Computed values

vapor-phase HCl addition to OsO₄ producing OsO₃(OH)Cl was studied in PBE0-D3(BJ)//ωB97X-D3(BJ) (remark: not checked against measurements), where its enthalpy of reaction at 298 K equals 53.3 kJ mol⁻¹.

Within r²SCAN+rVV10, one Cl2 molecule in phosphosilicate glass with one P to eight Si (modelled as Si32P4O74) (at one cell's lowest site, centred 3.14 Å from the nearest atom of the undisturbed glass, closest contact Cl to O 2.94 Å, at rest) (remark: the glass is a bond-switching model) is found to have a largest harmonic wavenumber of the guest species with the host immobilized of 540 cm^-1, a 2nd highest harmonic frequency of the guest (host atoms fixed) of 110 cm^-1, a 3rd highest harmonic eigenfrequency of the guest with the glass immobilised of 100 cm^-1, a harmonic wavenumber ν̃ of the 4th highest guest mode in a rigid glass matrix of 70 cm^-1, a harmonic wavenumber ν̃ of the 5th highest guest mode in a rigid glass matrix of 70 cm^-1 and a harmonic wavenumber ν̃ of the 6th highest guest mode in a rigid glass matrix of 50 cm^-1.

An O atom (bonded to 3 In; to 2 In and 1 Zn without the defect; 2.41 Å from the defect) at an O vacancy (charge +2; the missing O was bonded to 4 In; nearest metals In at 2.0 Å, In at 2.3 Å, In at 2.4 Å, In at 2.4 Å and Ga at 3.3 Å) in amorphous In-Ga-Zn oxide (In:Ga:Zn = 3:1:2) was studied in LAK on r²SCAN geometries (remark: such values missed their lab check; a learned potential made the glass; includes a lasting rearrangement of the glass), where its NQCC C_Q for ¹⁷O equals 5.29 MHz.

Within rev-vdW-DF2, Ru(10-15) with adsorbed cyclo-CH(O)CH₂CH₂CHCHCH is found to have a d(O_ads–Ru_surf), shortest of 2.13 Å, a d(C_ads–Ru_surf), shortest of 2.13 Å, an intra-adsorbate O–C bond length of 1.47 Å and a longest C-C bond length in the adsorbate of 1.53 Å.

a slab model of the tetragonal HfO₂ (001) surface (P42/nmc, free-standing, 6 cation layers) (indexed in a 3.6 × 3.6 × 5.2 Å basis, double-sided replacement of oxygen with NH, 1 per side per 25 Å² cell) was studied in r²SCAN+rVV10 (remark: not checked against measurements; it may have no barrier to the lower form; sensitive to the arrangement of H; only metastable), where its size of the vacuum-level shift from one face to the other equals 0.00 eV and its ionisation potential shift relative to the clean slab (measured from the bulk valence band maximum, averaged over the two faces) equals -1.02 eV.

Within HSE06-D3(BJ)//r²SCAN+rVV10, the reaction AlCl3(py)2* + 3 H* (on O) → Al vacancy holding 3 H + AlCl3(py)2(g) (py = pyridine) at a top Al atom (originally bonded to 3 O) on bare amorphous Al2O3 (1.11 nm² cell) (remark: not checked against measurements; a state may be metastable; crowded by its periodic images; one patch of a glass that a learned potential made) is found to have an energy change on desorption of the etch product of 2.56 eV.

Within hybrid DFT (HSE06), hydrogen interstitial (H_i) in amorphous Ga-Zn oxide with Ga:Zn = 1:2 (independent structural model 1 with 156 atoms) (remark: a learned potential made the glass; not checked against measurements; the RPA puts such levels lower in energy) is found to have a conduction band minimum minus the (+1/-1) transition level from the lowest formation energy over sites in each charge state (only the hydride included for -1) of -0.27 eV and an energy separation EC − ET for the +1/-1 transition between the lowest-energy sites of the two charge states of -0.27 eV.

Within r²SCAN+rVV10, an Pt(111) substrate with a pseudomorphic Ag coating is found to have an in-plane biaxial strain relative to the film's own bulk fcc (111) (positive = tensile) of -3.7 %.